DFT results

amorphous HfO2 with 6.7 F per nm², band of the antisymmetric Hf-O stretch of O bonded to three Hf (mixed with the Hf-F stretch of F bonded to Hf; one mode per cell), 1.2 nm² cell
functional: rev-vdW-DF2
remark: one small patch, and a learned potential made the glass
average interatomic distance in the bonds that stretch: 2.019 Å

the reactant complex of the gas-phase abstraction Nb((CH3)3CN)(N(CH3)2)3 + CH3 → Nb((CH3)3CN)(CH3NCH2)(N(CH3)2)2 + CH4, doublet
functional: ωB97X-D3(BJ)
length of the C–H bond that is cleaved in the reaction: 1.10 Å
MBO(C–H) for the bond broken during the reaction: 0.95
C-H bond distance (bond that forms during the reaction): 3.12 Å
C-H Mayer bond order (bond formed by the reaction): 0.00

Ru(Me-amd)2(CO)2 adsorbed on Ru(0001) precovered with 23.9 B per nm², 1.59 nm² cell, Me-amd: N,N'-dimethylacetamidinate
functional: rev-vdW-DF2
remark: the surface itself rearranges; the search may have missed a lower arrangement of the layer
longest Ru-C bond length in the adsorbate: 1.97 Å
longest C-O bond length in the adsorbate: 1.35 Å

amorphous In-Ga-Zn oxide (In:Ga:Zn = 10:1:1), O atom (bonded to 4 In at 2.08 to 2.36 Å), defect-free, quenched sample 5
functional: LAK on r2SCAN geometries
remark: such values missed their lab check; a learned potential made the glass
¹⁷O quadrupole coupling C_Q (eQV_zz/h): 3.24 MHz

zinc-blende SiGe, (V_Si–C_Si) defect complex, an ordered alloy, charge +1, Cs symmetry, local vibrational mode: the highest of 3
functional: PBEsol at r2SCAN's lattice
remark: the cell may be too small; may depend on the cell's size and k-points
harmonic frequency ω: 533 1/cm

dissociation of adsorbed Rh(cyclo[CH₂CH₂CHCHCH₂CHCHCH]) into Rh* and cyclo[CH₂CH₂CHCHCH₂CHCHCH]* on Rh(100)
functional: rev-vdW-DF2
remark: this method missed its lab check; DFT didn't follow the whole path
reaction barrier measured from the adsorbed reactant: 0.99 eV

wurtzite AlN (space group P63mc), Sc on Al's site next to interstitial N, charge +1, spin 1, about Cs symmetry, nucleus: N with 1 N at 1.26 Å, 2 Al at 1.91 Å and 1 Sc at 2.44 Å, part of the defect, 1.26 Å from the atom with the most spin
functional: r2SCAN on HSE06 geometries
remark: in a test radical the isotropic part was over 25% off the all-electron value
isotropic part of the nitrogen-14 hyperfine tensor: 17.2 MHz
dipolar hyperfine coupling T of ¹⁴N (A∥ = A_iso + 2T): -9.72 MHz

SiH₄ adsorbed on the F-precovered Si-terminated C54-TiSi₂(111) surface (15.4 F/nm²), 1.36 nm² of surface per periodic cell
functional: rev-vdW-DF2
remark: the surface itself rearranges; the layer rearranges into a lower form than its reference; the layer has a lower arrangement that the search missed; may include a further rebuilding of the surface
Bader charge on the adsorbate (net): 0.03 e
change in work function due to adsorption: -0.08 eV
highest unscaled harmonic adsorbate frequency ω_max: 2201 1/cm

I-terminated Si(100)-(2×1) (one I per dimer atom), etch step (*Si)2(*SiI)SiI + F2(g) → (*Si)2SiIF + *SiIF (F2 breaking the Si-Si dimer bond), computational cell spanning 1.18 nm² in the surface plane
functional: r2SCAN+rVV10
remark: not checked against measurements; includes the strain of a crowded layer
reaction energy E_rxn of product formation at the best site located, referenced to infinitely separated reactants: -7.01 eV

OH-terminated α-cristobalite SiO₂(101) with 4.9 single Si-OH groups per nm², band of the rock of CH3 bonded to C (mixed with the C-C stretch of CH3 bonded to C; 2 modes per cell) at the reacting site after the step O-SiMe3* + SiH2(NEt2)2 → O-SiH2(NEt2)* + SiMe3(NEt2) (earlier: SiMe3(NMe2) binds at O-H and loses NMe2 as HNMe2), cell covering 1.6 square nanometres
functional: r2SCAN+rVV10
remark: such values missed their lab check in r2SCAN+rVV10; the product may have lower forms
harmonic vibrational frequency (intensity-weighted average): 1111 1/cm

amorphous Ga-Zn-O with Ga:Zn = 5:1, O atom (bonded to 2 Ga and 1 Zn; to 3 Ga without the defect; 3.49 Å from the defect) at interstitial H (charge +1; as a hydroxyl; nearest metals Ga at 2.4 Å, Zn at 2.5 Å, Zn at 2.5 Å, Ga at 2.6 Å and Ga at 2.8 Å)
functional: LAK on r2SCAN geometries
remark: such values missed their lab check; a learned potential made the glass
¹⁷O quadrupole coupling C_Q (eQV_zz/h): 3.04 MHz

bulk InF₃ crystal (space group R-3c), etch reaction InF3(s) + 3 CF3COOH(g) → In(CF3COO)3(g) + 3 HF(g)
functional: RPBE//r2SCAN+rVV10
remark: only r2SCAN+rVV10 has a lab check's verdict
overall reaction energy per removed atom: 1.21 eV